Cu2ZnSiSe3Te (Cm), Cu(Te)^{×}, 32-atom simulation cell
functional: PBEsol+D3(BJ)
remark: doubtful
total spin moment per cell: 0.129 μ_B
maximum atom-resolved spin moment: 0.015 μ_B

Ba3NiO4 (R-3c), K(Ba), 1 out of 12
functional: r2SCAN+rVV10
total spin moment per cell: 9 μ_B
maximum atom-resolved spin moment: 1.525 μ_B

Y2Co12P7 (P-6), Ta(Y) (15-fold site), 1 out of 4
functional: BEEF-vdW
remark: doubtful: the cells may differ in a second way, such as a distortion that only some of them made, so their differences needn't come from the stated change
total spin moment per cell: 11.01 μ_B

CsLaS2 (R-3m), P(S), 1 out of 14
functional: vdW-DF-cx
total spin moment per cell: 0.999 μ_B
maximum atom-resolved spin moment: 0.290 μ_B

In5GaP6 (P3m1), Ga(P)^{×} (site 1 of 6), 36-atom simulation cell
functional: PBE0
remark: doubtful: the moment doesn't fit the electron count, so bands are partly filled on this k-mesh
total spin moment per cell: 0.999 μ_B
maximum atom-resolved spin moment: 0.157 μ_B

Y3MnAlS7 (P63), Bi(S) (site 3 of 3), 1 out of 14
functional: PBEsol+U
remark: not the ground state
total spin moment per cell: 9 μ_B
maximum atom-resolved spin moment: 4.427 μ_B

AgHg2AlTe4 (I-42m), Au(Hg), 1 out of 8
functional: DFT (PBEsol)
remark: doubtful
total spin moment per cell: 0.088 μ_B
maximum atom-resolved spin moment: 0.012 μ_B

MgCd2Se3 (Imm2), V(Cd)^{×}, 30-atom simulation cell
functional: DFT (PBEsol)
remark: doubtful
total spin moment per cell: 0.203 μ_B
maximum atom-resolved spin moment: 0.036 μ_B

rock salt strontium oxide (Fm-3m), Ir(Sr), 1 out of 27
functional: DFT (r2SCAN)
total spin moment per cell: 1 μ_B
maximum atom-resolved spin moment: 0.833 μ_B

MgZnSeTe (R3m), V(Zn)^{×}, 28-atom simulation cell
functional: EV93
remark: doubtful
total spin moment per cell: 0.240 μ_B
maximum atom-resolved spin moment: 0.047 μ_B

δ-gallium selenide (P63mc), Al(Se) (site 3 of 4), 1 out of 24
functional: DFT-LDA
remark: doubtful: the moment doesn't fit the electron count, so bands are partly filled on this k-mesh
total spin moment per cell: 0.749 μ_B
maximum atom-resolved spin moment: 0.200 μ_B

VSe (Cmcm), Mo substituting for V, 1 in 16
functional: DFT (r2SCAN)
total spin moment per cell: 1 μ_B
maximum atom-resolved spin moment: 2.494 μ_B

KBaVF6 (P3m1), K(i)^{×}, 27-atom simulation cell
functional: GAM
total spin moment per cell: 7 μ_B
maximum atom-resolved spin moment: 2.352 μ_B

stannite copper zinc germanium sulfide (I-42m), Cr(Cu), 1 out of 10
functional: optB88-vdW
total spin moment per cell: 4.947 μ_B
maximum atom-resolved spin moment: 4.098 μ_B

Rb9BaCu2Sb4 (P1), well-separated dopants
functional: AM05
remark: doubtful: the moment doesn't fit the electron count, so bands are partly filled on this k-mesh
total spin moment per cell: 1.751 μ_B
maximum atom-resolved spin moment: 0.036 μ_B

HfGeO4 (C2/c), In substituting for Hf, 1 in 4
functional: DFT-LDA
total spin moment per cell: 0.996 μ_B
maximum atom-resolved spin moment: 0.086 μ_B